Formula	Space group	Case	Theory	Remark	Result
orthorhombic TaMoPt₈	Cmmm	-	optB88-vdW	doubtful: the average over energy may be far from the value at the Fermi level itself, and can even change the other way	DOS near E_F (about ±0.2 eV) 1.129 states/eV per atom
tetragonal MnFe₃Ni₁₂	P4/mmm	at the lattice parameters of MnPd₃Ni₁₂	PBEsol	-	S-wave velocity of the polycrystalline material 3.289 km s⁻¹; θ_D from elastic constants 484.3 K
alpha-sodium monouranate	-	sheared by +4.5% between the [100] and [010] axes	PET-OMat-S (machine-learned potential)	-	energy difference ΔE with respect to the unstrained lattice 2.406 meV atom⁻¹; σ_shear 1.203 GPa
Ni2PtAl3	P3m1	-	r2SCAN	-	DOS near E_F (about ±0.2 eV) 0.462 states/eV per atom; Voigt–Reuss–Hill shear modulus 67.49 GPa; VRH Young's modulus 177.3 GPa; elastic stiffness c11 238.1 GPa; elastic stiffness c12 125.8 GPa; elastic stiffness c13 90.21 GPa